DFT results

tetragonal GaPO4 (#82)
functional: r2SCAN meta-GGA
electron occupation of the 4s subshell per gallium atom: 0.5
centroid of the occupied Ga 4s PDOS (E_VBM = 0): -6.96 eV
electron occupation of the 4p subshell per gallium atom: 0.8
centroid of the occupied Ga 4p PDOS (E_VBM = 0): -4.18 eV
electron occupation of the 3p subshell per phosphorus atom: 1.0
centroid of the occupied P 3p PDOS (E_VBM = 0): -4.60 eV

tetragonal FeIr4Zn2Ge (#123)
functional: r2SCAN meta-GGA
mean atoms-in-molecules (AIM) basin volume for Fe: 9.3 Å³
mean atoms-in-molecules (AIM) basin volume for Ir: 17.4 Å³
mean atoms-in-molecules (AIM) basin volume for Zn: 9.4 Å³
mean atoms-in-molecules (AIM) basin volume for Ge: 10.8 Å³

KAuTe (Pmma)
functional: r2SCAN+rVV10
main component Vzz of the EFG tensor at K: 0.93 ×10²¹ V/m²
asymmetry parameter η of the K EFG tensor: 0.43
modulus of the potassium nuclear quadrupole coupling e²Qq/h: 1.35 MHz
highest K NQR frequency: 0.696 MHz
main component Vzz of the EFG tensor at Te: -38.5 ×10²¹ V/m²
asymmetry parameter η of the Te EFG tensor: 0.60

monoclinic RbCrP2Se6S (#5)
functional: HSE06 hybrid DFT
calculated band gap Eg: 2.44 eV